With DFT (r2SCAN), we obtain for YNi4Si2 [P42/mnm] (no spin) a theoretical E_gap of 0.00 eV.
With hybrid DFT (HSE06), we obtain for Ra2CuAlS4 [Fddd] a theoretical E_gap of 3.28 eV.